Within PBEsol, CaScTaPt<sub>2</sub> [I-4m2] is found to have a cell volume per atom of 21.2 A^3/atom.

Within MACE-MPA-0 (machine-learned potential), MoRu<sub>3</sub> [I4/mmm] is found to have a cell volume per atom of 14.5 A^3/atom.

Within PBEsol, PdNiAgIn<sub>2</sub> [P3m1] (P = 4 GPa) is found to have a D(E) averaged from about 0.2 eV below to about 0.2 eV above E<sub>F</sub> of 0.519 states/eV per atom, a Drude ħω_p (rms average over x, y and z) of 6.315 eV, an in-plane Drude plasma frequency of 6.702 eV, a bare c-axis plasma frequency ω<sub>p</sub>,c of 5.462 eV, a ρ × λ (directional average) of 9.294 10⁻¹⁶ Ω m² and a bulk resistivity × MFP, basal plane of 8.663 10⁻¹⁶ Ω m².

ZrTiPd [P4/nmm] was studied in PBEsol, where its cell volume per atom equals 17.5 A^3/atom.

nickel trifluoride [Pm-3m] (keeping the TiF<sub>3</sub> lattice) was studied in r2SCAN, where its calculated energy gap equals 0.00 eV.

Within LAK, Rb<sub>2</sub>Mg<sub>2</sub>PAs [P4mm] is found to have a formation enthalpy of -0.75 eV per atom.

Within HSE06, SrSe<sub>3</sub> [P-42<sub>1</sub>m] is found to have a calculated energy gap of 2.02 eV.

normal spinel copper(II) gallate was studied in SOGGA, where its D(E) averaged from about 0.4 eV below to about 0.4 eV above E<sub>F</sub> equals 0.487 states/eV per atom, its electron spin polarization in an energy window around E<sub>F</sub> equals -69.18 % and its maximum site-projected spin moment equals 0.621 Bohr magnetons.

YNiZn4 [P-6m2] was studied in MACE-MPA-0 (machine-learned potential), where its formation enthalpy equals -0.36 eV per atom.

Within rVV10, ordered HfS<sub>1.5</sub>Se<sub>0.5</sub> [Pm] ((100) in-plane biaxial strain of -0.75%) is found to have a softest optical mode frequency at q = 0 (negative if unstable) of 54.34 cm-1.

Mg<sub>2</sub>Zn<sub>2</sub>S<sub>3</sub>Se [P3m1] (+2% [11-20] uniaxial strain) was studied in PBEsol, where its static relative permittivity equals 8.3.

SrMg<sub>2</sub>Zr<sub>3</sub>N<sub>6</sub> [C2/m] was studied in PET-OMAD-S (machine-learned potential), where its Voigt–Reuss–Hill shear modulus equals 108.7 GPa, its aggregate Young's modulus Y (VRH) equals 267.2 GPa, its maximum phonon frequency at Γ (simulation cell) equals 631.0 cm-1, its mixing energy relative to SrZrN<sub>2</sub> and MgZrN<sub>2</sub> in the R-3m structure equals 81.63 meV atom⁻¹, its VRH Poisson's ratio equals 0.229 and its polycrystalline longitudinal sound velocity equals 7.515 km s⁻¹.

PbBiVO<sub>5</sub> [P-1] (-1.5% [001] uniaxial strain) was studied in r2SCAN, where its softest optical mode frequency at q = 0 (negative if unstable) equals 49.06 cm-1, its direction-averaged optical dielectric constant equals 4.846 and its directionally averaged long-wavelength refractive index equals 2.201.

Li<sub>4</sub>CdN<sub>2</sub> [R-3m] was studied in r2SCAN (remark: doubtful), where its formation enthalpy equals -0.35 eV per atom.

Within rSCAN, Y2ZnAl [P4/mmm] is found to have a cell volume per atom of 23.0 A^3/atom.

NaBa<sub>2</sub>SbO [P4/mmm] was studied in PBEsol, where its Voigt–Reuss–Hill shear modulus equals 29.48 GPa, its aggregate Young's modulus Y (VRH) equals 72.07 GPa, its C11 equals 87.10 GPa, its C12 equals 24.87 GPa, its C13 equals 24.50 GPa and its C33 equals 69.47 GPa.

Sn<sub>7</sub>Ge<sub>3</sub>PbSi [P3m1] (P = 3 GPa) was studied in PBEsol, where its cell volume per atom equals 29.2 A^3/atom.

Within r2SCAN, Pt<sub>8</sub>Cu<sub>2</sub>ZnHg [I4/mmm] is found to have a formation enthalpy of -0.14 eV per atom.

ZrMoN<sub>2</sub> [P-6m2] was studied in PET-OMAD-S (machine-learned potential), where its C44 equals 133.0 GPa, its VRH Poisson's ratio equals 0.311, its polycrystalline longitudinal sound velocity equals 7.218 km s⁻¹, its v<sub>t</sub> (polycrystal) equals 3.778 km s⁻¹ and its elastic Debye temperature θ<sub>D</sub> equals 571.4 K.

Within PBEsol+U+D3(BJ), LiCuHfBr<sub>6</sub> [R3] is found to have a direction-averaged optical dielectric constant of 3.967, a directionally averaged long-wavelength refractive index of 1.992 and a birefringence (n<sub>e</sub> − n<sub>o</sub>) of -0.211.

Within r2SCAN, Ba<sub>3</sub>SrPt<sub>2</sub>I<sub>2</sub> [Pm] is found to have a formation enthalpy of -1.34 eV per atom.

CaScCu<sub>2</sub>Si<sub>2</sub> [P-3m1] (keeping the CaScCu<sub>2</sub>Ga<sub>2</sub> lattice) was studied in r2SCAN, where its out-of-plane (c-axis) ρλ product equals 65.24 10⁻¹⁶ Ω m².

LaBiAl<sub>2</sub>O<sub>6</sub> [R3] ((0001) in-plane biaxial strain of +3%) was studied in MACE-MPA-0 (machine-learned potential), where its cell volume per atom equals 11.9 A^3/atom.

Within SCAN+rVV10, MgIrZn [I4mm] is found to have a formation enthalpy of -0.34 eV per atom.

Within WC, B<sub>4</sub>P<sub>3</sub>Sb [P3m1] is found to have a formation enthalpy of -0.12 eV per atom.

Within r2SCAN, Zr<sub>3</sub>Hf<sub>2</sub>NbN<sub>6</sub> [P3m1] is found to have a cell volume per atom of 11.7 A^3/atom.

Within HSE06, Ca3BeN2O [P4/mmm] is found to have a calculated energy gap of 2.26 eV.

Within BEEF-vdW, Cd<sub>5</sub>BeS<sub>4</sub>Se<sub>2</sub> [Pmm2] is found to have an average electron effective mass of 0.13 mₑ.

rock-salt silicon carbide [Fm-3m] was studied in r2SCAN, where its calculated energy gap equals 0.00 eV. When SiC (phase not stated) is measured, the band gap is 3.23 eV (one of several polytypes).

Zr<sub>2</sub>ZnIn [Cmmm] was studied in PET-OMAD-S (machine-learned potential), where its formation enthalpy equals -0.31 eV per atom.

MgAg<sub>2</sub>PbS<sub>4</sub> [P-42m] was studied in PBEsol, where its C33 equals 68.06 GPa, its C44 equals 20.20 GPa, its VRH Poisson's ratio equals 0.393, its polycrystalline longitudinal sound velocity equals 3.902 km s⁻¹, its v<sub>t</sub> (polycrystal) equals 1.641 km s⁻¹ and its elastic Debye temperature θ<sub>D</sub> equals 191.6 K.

Within HSE06, Cd<sub>2</sub>ZnS<sub>2</sub>Te [P3m1] is found to have a calculated direct band gap of 0.549 eV.